| Crystal | System | Method | Shortest bond from adsorbate N to surface Ge [Å] | Largest-magnitude change in Si-N bond length on adsorption (signed) [Å] | Largest-magnitude change in C-N bond length on adsorption (signed) [Å] | Largest-magnitude change in Si-H bond length on adsorption (signed) [Å] |
|---|---|---|---|---|---|---|
| SiH2(NHtBu)2 adsorbed on bare Ge(100), with buckled dimers (p(2×2)) | molecularly adsorbed at 0.39 per nm² | r2SCAN+rVV10 | 2.18 | 0.110 | 0.066 | -0.016 |